Simulation summary

Compound  Space group  Case  Functional  Remark  Result
Ta_ad on Si-terminated Ta2Si(211) (CuAl2 prototype)  -  ideal cut  RPBE  the same calculation in r2SCAN missed its lab check on pure metals' adatoms; its lowest form is Ta on Si's site plus Si adatom; another, rearranged cut of this plane is lower; this ideal face wouldn't be stable in equilibrium  saddle-point energy for migration across [-111] relative to the path's lowest metastable state 2.06 eV; E_saddle (⊥ [-111], relative to the unreconstructed defect) 1.86 eV
SiMe4 adsorbed on amorphous SiO2 with 4.1 Si-CH3 per nm²  -  coverage 0.69 per nm², intact  r2SCAN+rVV10  one small patch, and a learned potential made the glass  surface deformation energy 0.01 eV; adsorbate preparation energy 0.02 eV; interaction energy of the strained adsorbate and surface in the distortion/interaction analysis -0.39 eV; nonlocal dispersion contribution to the adsorption energy -0.31 eV
gas-phase reaction AlH2(SMe) → AlH2 + SMe  -  -  a collision-limit estimate on ωB97M(2)//PBE0-D3(BJ)  not checked against measurements  upper-limit estimate of log10(k∞ / s⁻¹) at T = 200 °C -24.4; upper-limit estimate of log10(k∞ / s⁻¹) at T = 300 °C -17.0; upper-limit estimate of log10(k∞ / s⁻¹) at T = 400 °C -11.9
wurtzite AlN containing 4.17 at.% boron relative to total cations  -  (0001) film at 0% biaxial strain, one quasi-random Al46B2N48 cell  r2SCAN+rVV10  -  mean basal-plane Born effective charge of Al (⊥ c) 2.53 e; mean Z*zz of Al (z ∥ c) 2.69 e; mean basal-plane Born effective charge of B (⊥ c) 2.39 e; mean Z*zz of B (z ∥ c) 2.33 e; mean basal-plane Born effective charge of N (⊥ c) -2.52 e; mean Z*zz of N (z ∥ c) -2.68 e
gaseous Ti(NH2)2(NMe2)⁻  -  singlet, anion of: diamido(dimethylamido)titanium  B2GP-PLYP-D3(BJ)//ωB97X-D3(BJ)  a ground state's spin is unsure; the ion is at best metastable  electronic energy difference (triplet minus singlet) -0.08 eV
diamond cubic Si  Fd-3m  interstitial Zn, net spin 0 μB at charge +2 and 1 μB at charge +1  r2SCAN  -  ΔQ (+2/+1) 0.28 amu^½ Å; maximum atomic displacement between charge states +2 and +1 0.01 Å
amorphous In-Ga-Zn oxide (In:Ga:Zn = 3:1:2)  -  O atom (bonded to 2 In and 1 Ga; 3.46 Å from the defect) at an O vacancy (charge 0; the missing O was bonded to 2 In and 1 Ga; nearest metals In at 1.7 Å, In at 2.3 Å, Ga at 2.4 Å, Ga at 3.1 Å and Zn at 3.5 Å)  HSE06 on r2SCAN geometries  such values missed their lab check; a learned potential made the glass; it may ionize in a larger cell  nuclear quadrupole coupling constant C_Q of ¹⁷O 6.60 MHz
InGaZnO4 (amorphous, low density, 4.75 g/cm³)  -  O atom (neighbours Zn at 2.05 Å (which has 4 O), Zn at 2.05 Å (4 O), In at 2.10 Å (5 O), In at 2.21 Å (5 O)), defect-free, quenched sample 4, 1 eV broadening, energy scale calibrated to ZnO's measured peak  r2SCAN with a full core hole  not checked against measurements; a learned potential made the glass  peak absorption cross section at the oxygen K edge (1st peak out of 4) 0.91 Mb; oxygen K-edge photoabsorption cross section at peak 2 of 4 0.98 Mb; O K-edge XAS peak height (absolute cross section, 3rd of 4 peaks) 0.83 Mb; O K-edge NEXAFS peak height (absolute cross section, 4th of 4 peaks) 0.41 Mb
monoclinic P21/c phase of Hf0.5Zr0.5O2 with 6.25% substitutional W on the cation sublattice, compensated by vacancies on 3.12% of the same sublattice  -  stress-free, one quasi-random Zr15Hf14W2O64 cell  LDA  not checked against measurements  calculated Eg (counting any defect levels) 2.5 eV
O-atom loss on electron ionization of gaseous RuO2 (products: RuO⁺ + O + 2 e⁻)  -  -  B2GP-PLYP-D3(BJ)//ωB97X-D3(BJ)  not checked against measurements; a ground state's spin is unsure  thermochemical onset at 0 K 14.01 eV
one Cl-for-Si substitution 0.6 Å deep in C54-type TiSi2(111) with Si termination  -  axes a < b < c, Cl relaxes off the site  BEEF-vdW on rescaled rev-vdW-DF2 geometries  the same calculation in rev-vdW-DF2 missed its lab check on pure metals; the clean surface is partly reconstructed  formation energy of substitutional Cl on the Si site relative to HCl(g) − 1/2 H2(g) and Si(s) -0.59 eV; ΔE_seg (this site minus the equivalent site at 4.4 Å depth) -2.98 eV
Mo(CH2CHCH2)* + H* → Mo* + CH3CHCH2* on Mo(110)  -  -  RPBE//rev-vdW-DF2  this method puts whole depositions too far uphill  ΔrE for separately adsorbed species 0.28 eV
bare bixbyite In2O3(111) surface  -  reaction In* + AlCl3(g) → [1 Al in In's place]* + InCl3(g) at a top In atom (originally bonded to 5 O), 1.78 nm² cell  HSE06-D3(BJ)//r2SCAN+rVV10  not checked against measurements  ΔE_conv -0.83 eV
hydrogenated amorphous silicon carbonitride (SiCN:H) with 39% H (modelled as Si36N22C28H54)  -  reaction Si-CH3 + HF → Si-F + CH4 of one molecule with one Si-CH3 bond, at one 1.86 Å bond picked for a low transition state, with the attacked Si bonded to 2 N and 2 C, and the leaving C to 3 H and 1 Si at angles of 110°, 111° and 112° to the bond  r2SCAN+rVV10  this method missed its lab check on reaction energies; the glass is a bond-switching model  energy change on reaction (starting from the free gas and the empty glass, by-product lost to the gas phase, negative if energetically favoured) -1.56 eV
c-[CH2CH2CH2CH2CH2CH2] adsorbed on Mo5Si3(110) with Si termination  -  -  rev-vdW-DF2  -  intramolecular C–C bond length of the adsorbed species 1.53 Å
gas-phase reaction ZnCl2 → ZnCl + Cl  -  -  ωB97M(2)//PBE0-D3(BJ)  -  heat of reaction, ΔH, at 298 K 428.0 kJ/mol
gas-phase reaction Cu(acac)(CO) → Cu(acac) + CO  -  acac: acetylacetonato  a collision-limit estimate on PBE0-D3(BJ)  not checked against measurements  upper-limit estimate of log10(k∞ / s⁻¹) at T = 200 °C 0.0; upper-limit estimate of log10(k∞ / s⁻¹) at T = 300 °C 3.1; upper-limit estimate of log10(k∞ / s⁻¹) at T = 400 °C 5.2
single hydrogen atom at an oxygen vacancy site in amorphous In-Ga-Zn oxide, cation ratio In:Ga:Zn = 2:1:2  -  -  DD-PBE0  a learned potential made the glass; not checked against measurements  standard deviation over vacancy sites of the energy change per H on trapping H from H2 gas, charge 0 for the empty and +1 for the filled vacancy, Fermi level at the conduction band minimum (CBM) 0.25 eV; standard deviation over vacancy sites of the energy change per H on trapping H from H2 gas, charge +2 for the empty and +1 for the filled vacancy, Fermi level at the conduction band minimum (CBM) 0.54 eV
amorphous In-Ga-Zn oxide (In:Ga:Zn = 1:3:2)  -  Ga atom (neighbours O at 1.85, 1.86, 1.86 and 1.91 Å; nearest metal In at 3.12 Å; 4.57 Å from the defect) at an O vacancy (charge +1; the missing O was bonded to 2 In and 2 Zn; nearest metals In at 2.0 Å, Zn at 2.1 Å, Zn at 2.3 Å, In at 2.8 Å and Zn at 3.2 Å)  r2SCAN  a learned potential made the glass; this form is never the stable one in HSE06  s-projected atomic spin population (PAW sphere) 0.007 electrons; p contribution to the atom's net spin in its projector augmented-wave (PAW) sphere 0.007 electrons; net spin of d character in the atom's projector augmented-wave sphere 0.001 electrons
gas-phase reaction Sn(NMe2) → Sn + NMe2  -  -  a collision-limit estimate on PBE0-D3(BJ)  not checked against measurements; spin-orbit coupling is treated only roughly  upper-limit estimate of log10(k∞ / s⁻¹) at T = 200 °C -8.8; upper-limit estimate of log10(k∞ / s⁻¹) at T = 300 °C -4.5; upper-limit estimate of log10(k∞ / s⁻¹) at T = 400 °C -1.4
the gas-phase ion-pair formation e⁻ + Se(iPr)Cl → SeCl⁻ + iPr⁺ + e⁻  -  -  ωB97M-V//ωB97X-D3(BJ)  not checked against measurements  thermochemical onset at 0 K 7.37 eV
thermal atomic layer deposition of IrAl from IrH(PF3)4 followed by AlH(CH3)2 on the mixed Al/Ir-terminated IrAl(110) surface  -  doses: 10 Pa for 2 s then 100 Pa for 10 s, with 5 s purges  a mean-field microkinetic model on rev-vdW-DF2 (worse than guessing on published processes)  this model missed its lab check; growth from the precursor alone may be false; saturation is unsure, as dense layers rebuild the surface; the cycles deposit an excess of the co-reactant's metal, with solid C favoured; the co-reactant alone keeps depositing its own metal  net Al GPC at 300 °C 1.6 atoms/nm²; net Ir GPC at 300 °C 0.00 atoms/nm²; net Al GPC at 400 °C 150 atoms/nm²; net Ir GPC at 400 °C 0.00 atoms/nm²
La,Gd-codoped polar orthorhombic (Pca2_1) ZrO2 with La on 3.12% and Gd on 3.12% of the cation sites and compensating vacancies on 1.56% of the O sites  -  stress-free, one quasi-random Zr30LaGdO63 cell  r2SCAN  -  tr(ε^S)/3 (static, relative) 26.5; ε11^S (static, a = long axis) 22.6; constant-strain static dielectric constant, b-axis component 27.7; static dielectric constant parallel to the polarization axis c at constant strain 29.2
amorphous Ga-Zn-O with Ga:Zn = 1:5  -  Zn atom (bonded to 4 O at 1.93 to 2.04 Å) (the higher in coupling of 2 such), defect-free, quenched sample 2  HSE06 on r2SCAN geometries  such values missed their lab check; a learned potential made the glass  ⁶⁷Zn NMR quadrupolar coupling parameter C_Q 22.8 MHz